Computed values

zinc-blende boron antimonide, (110) facet, 9.3 Å thick film; GGA-PBE; surface formation energy 1.22 J m⁻²
HgZnBiBr [P3m1], (112̄0) facet, 7.0 Å thick film; GGA-PBE; surface formation energy 0.07 J m⁻²
CoCu [P2/m], (001) facet, 14.2 Å thick film; SevenNet-0 (machine-learned potential); surface formation energy 1.53 J m⁻²
zinc-blende gallium antimonide, (110) facet, 11.0 Å thick film; GGA-PBEsol (remark: doubtful: it includes the strain energy of another functional's geometry); surface formation energy 0.58 J m⁻²
fcc cobalt, (110) facet, 12.2 Å thick film; GGA-PBE (remark: doubtful); surface formation energy 2.93 J m⁻²; vs measured: Co (Fm-3m): mean surface energy 1.95 J/m² (solid-vapour, near melting point)
vacancy-ordered double perovskite potassium hexabromoplatinate(IV) [Fm3̄m], (111) facet, 18.3 Å thick film; GGA-PBE; surface formation energy 0.05 J m⁻²
ScCuSi [P6̄2m], (101̄0) facet, 16.4 Å thick film; PET-OMAD-S (machine-learned potential); surface formation energy 1.94 J m⁻²
IrNiSi₂ [Pmc2₁], (010) facet, 17.9 Å thick film; r²SCAN (remark: doubtful: it includes the strain energy of another functional's geometry); surface formation energy 2.84 J m⁻²
Al2BAs3 [P3m1], (11-20) surface, 3.8 Å film; PET-MAD-S 1.6 (machine-learned potential); surface formation energy 0.53 J m⁻²
NiCu [C2/m], (001) facet, 12.6 Å thick film; LDA; surface formation energy 2.39 J m⁻²
PtPd₂Ni₃Si₃ [Amm2], (010) facet, 5.2 Å thick film; GGA-PBEsol; surface formation energy 2.00 J m⁻²
zirconia [Pca2₁], (010) facet, 10.1 Å thick film; SevenNet-l3i5+D3(BJ) (machine-learned potential); surface formation energy 1.95 J m⁻²; vs measured: ZrO2 (monoclinic, P21/c): mean surface energy 2.9 J/m² (surface enthalpy, hydrated surface, averaged over facets, calorimetry on nanoparticles)
Fe₂Co₄Ni [C2/m], (100) facet, 14.9 Å thick film; MEAM (force field); surface formation energy 2.27 J m⁻²
TiW5 [Cmmm], (010) surface, 13.5 Å film; GGA-PBE; surface formation energy 3.15 J m⁻²
eta-AuSn₄ [Ccce], (001) facet, 6.6 Å thick film; GGA-PBE; surface formation energy 0.40 J m⁻²
AgIn [P3m1], (112̄0) facet, 9.8 Å thick film; optB88-vdW (remark: doubtful: it includes the strain energy of another functional's geometry); surface formation energy 0.55 J m⁻²
tetragonal WSi2 [I4/mmm], (100) surface, 6.5 Å film; WC (remark: doubtful: it includes the strain energy of another functional's geometry); surface formation energy 2.93 J m⁻²
GaAl₂Sb₃ [Imm2], (010) facet, 6.5 Å thick film; LAK (remark: doubtful: it includes the strain energy of another functional's geometry); surface formation energy 0.70 J m⁻²
Si3CGe2 [I-4m2], (100) surface, 7.2 Å film; GGA-PBEsol; surface formation energy 1.00 J m⁻²
Pd₄Se [P4̄2₁c], (001) facet, 11.3 Å thick film; GGA-PBEsol; surface formation energy 1.42 J m⁻²
Li₂AuGa [F4̄3m], (110) facet, 4.4 Å thick film; LDA (remark: doubtful: it includes the strain energy of another functional's geometry); surface formation energy 1.02 J m⁻²
BaLi₂GeS₄ [I4̄2m], (100) facet, 16.7 Å thick film; GGA-PBE; surface formation energy 0.41 J m⁻²
TiNbO₄ [I4̄m2], (100) facet, 7.8 Å thick film; GGA-PBE (remark: doubtful: it includes the strain energy of another functional's geometry); surface formation energy 0.54 J m⁻²
hcp Rh [P63/mmc], (0001) surface, 13.2 Å film; MEAM (force field); surface formation energy 2.53 J m⁻²
Co2NiCu2 [Immm], (001) surface, 18.6 Å film; GGA-PBEsol; surface formation energy 3.22 J m⁻²
HfZrCN [R3m], (11-20) surface, 6.5 Å film; r²SCAN (remark: doubtful: it includes the strain energy of another functional's geometry); surface formation energy 3.27 J m⁻²
germanium monosulfide [R3m], (112̄0) facet, 7.5 Å thick film; GGA-PBEsol (remark: doubtful: the cells may differ in a second way, such as a distortion that only some of them made, so their differences needn't come from the stated change); surface formation energy 0.29 J m⁻²
WC-type molybdenum mononitride, (112̄0) facet, 8.6 Å thick film; PET-OMat-S (machine-learned potential); surface formation energy 1.71 J m⁻²
sodium carbide [I4₁/acd], (110) facet, 7.1 Å thick film; LAK (remark: doubtful: it includes the strain energy of another functional's geometry); surface formation energy 0.54 J m⁻²
half-Heusler yttrium platinum antimonide, (110) facet, 9.2 Å thick film; GGA-PBEsol; surface formation energy 1.30 J m⁻²
CoNiCu [Imm2], (010) facet, 7.2 Å thick film; GGA-PBE; surface formation energy 2.05 J m⁻²
Cs₃CoF₆ [Fm3̄m], (110) facet, 10.2 Å thick film; r²SCAN (remark: not the ground state; doubtful: it includes the strain energy of another functional's geometry); surface formation energy 0.15 J m⁻²